Simulation summary

* Mo₂ScKO₈ (P-3m1, #164): r2SCAN shifted to the HSE06 gap refractive index in the long-wavelength limit 1.85, high-frequency dielectric constant 3.44, n(589 nm) 1.90, birefringence in the long-wavelength limit 0.037, 589 nm birefringence 0.038, Abbe number 28